Calculated properties

SCAN run on tetragonal Ge4IrRu (P4/mmm, tetragonal) (remark: doubtful: it includes the strain energy of another functional's geometry) finished: formation energy = -0.20 eV per atom